{"formula": "diamond (C)", "case": "Be_C–Mg_C pair, charge +1, spin 1/2, about Cs symmetry, nucleus: Be with 6 C at 1.64 to 1.88 Å and 1 Mg at 1.91 Å, part of the defect, 3.51 Å from the atom with the most spin", "xc": "DD-PBE0 on HSE06 geometries", "⁹Be Fermi contact parameter [MHz]": 0.23, "axial hyperfine constant (A∥ − a_iso)/2 of the ⁹Be nucleus [MHz]": 0.28, "⁹Be quadrupole coupling constant [MHz]": 1.67, "integrated spin magnetization in the atom's Voronoi volume [electrons]": 0.001}
{"formula": "GaN", "case": "Be_Ga–Be_Ga pair, charge -1, spin 1/2, about Cs symmetry, nucleus: Be with 4 N at 1.77 to 1.83 Å, part of the defect, 1.77 Å from the atom with the most spin", "xc": "DD-PBE0 on HSE06 geometries", "⁹Be Fermi contact parameter [MHz]": 4.03, "axial hyperfine constant (A∥ − a_iso)/2 of the ⁹Be nucleus [MHz]": -1.09, "⁹Be quadrupole coupling constant [MHz]": 0.25, "integrated spin magnetization in the atom's Voronoi volume [electrons]": -0.005}
{"formula": "monoclinic Ga2O3", "case": "Be_Ga–Cl_O pair, charge +1, spin 1/2, on the Ga site with 4 O at a mean 1.84 Å and the O site with 3 Ga at a mean 1.91 Å, about C1 symmetry, nucleus: Be with 3 O at 1.57 to 1.68 Å and 1 Cl at 2.15 Å, part of the defect, 1.68 Å from the atom with the most spin", "xc": "PBEsol on HSE06 geometries", "⁹Be Fermi contact parameter [MHz]": 2.12, "axial hyperfine constant (A∥ − a_iso)/2 of the ⁹Be nucleus [MHz]": -0.84, "⁹Be quadrupole coupling constant [MHz]": 1.40, "integrated spin magnetization in the atom's Voronoi volume [electrons]": -0.004}